Calculated properties

orthorhombic AlZn5La2 (Cmcm, orthorhombic) / r²SCAN+rVV10 / density: 6.34 g/cm³ / decomposition energy ΔEd (compound minus competing phases): 25 meV/atom / atomization energy per atom: 2.97 eV/atom / electronic DOS g(EF): 0.54 per eV per atom
orthorhombic SnIn2Se4 (Pnma, orthorhombic) / r²SCAN+rVV10 / density: 6.26 g/cm³ / decomposition energy ΔEd (compound minus competing phases): 17 meV/atom / atomization energy per atom: 3.40 eV/atom
monoclinic BeBaSiO4 (Cm, monoclinic) / DFT-r2SCAN / density: 4.14 g/cm³ / decomposition energy ΔEd (compound minus competing phases): 9 meV/atom / atomization energy per atom: 6.28 eV/atom
Mg(CH5N3)6(BH4)2 (R-3) / r²SCAN+rVV10 / density: 1.28 g/cm³ / decomposition energy ΔEd (compound minus competing phases): 128 meV/atom / atomization energy per atom: 3.92 eV/atom
YScSe2 (R3m) / r²SCAN+rVV10 / density: 5.49 g/cm³ / decomposition energy ΔEd (compound minus competing phases): 12 meV/atom / atomization energy per atom: 5.43 eV/atom / electronic DOS g(EF): 0.25 per eV per atom
tetragonal CrDyO4 (I41/amd, tetragonal) / DFT-HSE06 / density: 5.89 g/cm³ / decomposition energy ΔEd (compound minus competing phases): -12 meV/atom
orthorhombic Pd2Se (Pnma, orthorhombic) / r²SCAN+rVV10 / density: 9.87 g/cm³ / decomposition energy ΔEd (compound minus competing phases): 94 meV/atom / atomization energy per atom: 4.05 eV/atom / electronic DOS g(EF): 0.56 per eV per atom
fcc Os / DFT-r2SCAN / density: 22.45 g/cm³ / decomposition energy ΔEd (compound minus competing phases): 156 meV/atom / atomization energy per atom: 7.96 eV/atom / electronic DOS g(EF): 0.75 per eV per atom; vs experiment: Os (P63/mmc): cohesive energy = 8.12 eV per atom (heat of sublimation at 298 K); Os (hexagonal, P63/mmc): density = 22.61 g/cm³
triclinic Zn7Hg8AgO16 (P-1, triclinic) / r²SCANh / density: 9.33 g/cm³ / decomposition energy ΔEd (compound minus competing phases): 85 meV/atom
cubic InVRu2 (Fm-3m, cubic) / DFT-r2SCAN / density: 10.32 g/cm³ / decomposition energy ΔEd (compound minus competing phases): 52 meV/atom / atomization energy per atom: 5.14 eV/atom / electronic DOS g(EF): 0.15 per eV per atom
orthorhombic Zr6ON5 (Cmc21, orthorhombic) / DFT-r2SCAN / density: 7.25 g/cm³ / atomization energy per atom: 7.14 eV/atom / electronic DOS g(EF): 0.334 per eV per atom
Pb2HfF8 (C2/m) / DFT-r2SCAN / density: 6.64 g/cm³ / decomposition energy ΔEd (compound minus competing phases): 36 meV/atom / atomization energy per atom: 4.98 eV/atom